Compound	Symmetry	System	Functional	Calculated electronic band gap [eV]	measured
Zr4GaAlC2	P-6m2, hexagonal	-	DFT (r2SCAN)	0.00	-
ordered ZrSi0.5Ge0.5	Pmn21, orthorhombic	-	DFT (LDA)	0.00	-
HfTa2NbN4	P3m1, trigonal	ordered P3m1 structure with 10% unlike-atom pairs	DFT (PBE)	0.00	-
Ge2SbAsSe5	P3m1, trigonal	-	HSE06@PBE	0.38	-
Ag3AsSe3	R3c, rhombohedral	-	PBE0	1.91	-
TaMoS3Te	P3m1, trigonal	-	DFT (LDA)	0.00	-
ZrSnS3Se	P3m1, trigonal	-	GW (G0W0@PBE)	1.06	-
carbon dioxide (CO2)	Fd-3m, cubic	-	DFT (r2SCAN)	4.11	-
antimony tritelluride (Sb2Te3)	-	2D slab, in-plane ε_xx = ε_yy = +3%	HSE03	0.65	-
InGa4N5	R3m	+1.5% biaxial strain in the (0001) plane	DFT (r2SCAN)	1.10	In0.20Ga0.80N (alloy, P63mc): band gap 2.4 eV (film, 298 K, n-type, corrected for Fermi energy using interpolated electron mass, resonant Raman scattering)
TiSO5	Pnma, orthorhombic	-	optB88-vdW	2.16	-
Sr2HfSnO6	Fm-3m	-	HSE06@PBE	5.81	-
Na2AlInSi4O12	C2	+2.4% biaxial strain in the (001) plane	PBE0@PBE	6.59	-
ordered InSe0.5S0.5	-	2D slab	HSE06@PBE	2.26	-
Li2FeO3	Cmc21, orthorhombic	(100)-plane biaxial strain: +2%	PBEsol0	2.97	-
rock-salt calcium sulphide	Fm-3m, cubic	+4.5% shear, axes [110] and [001]	B3PW91	4.15	unstrained CaS (NaCl type, Fm-3m): band gap 4.43 eV (single crystal, 2 K, indirect, X conduction band to Γ valence band)
rutile germanium oxide	P42/mnm, tetragonal	+1% strain applied along the [001] axis	DFT (PBEsol)	1.49	unstrained GeO2 (rutile, P42/mnm): band gap 4.68 eV
ScGe2SbTe5	P3m1, trigonal	(0001)-plane biaxial strain: -2%	rev-vdW-DF2	0.31	-
Ge4SSeTe2	Pm	-2% biaxial strain in the (001) plane	rev-vdW-DF2	0.18	-
CuScSiO4	I212121, orthorhombic	at 3 GPa	DFT (r2SCAN)	1.62	-
cesium strontium chloride (CsSrCl3)	Cm, monoclinic	uniaxially strained by +1.5% along [100], zero transverse strain	PBE0@PBE	7.15	-
MnPtGe	P63/mmc, hexagonal	-	DFT (LDA)	0.00	-
ordered Ge0.75Si0.25O2	P2, monoclinic	+3% shear, axes [001] and [010]	HSE06@PBE	3.87	-
Ag2AlInTe4	I-4, tetragonal	-	HSE06@PBE	1.39	-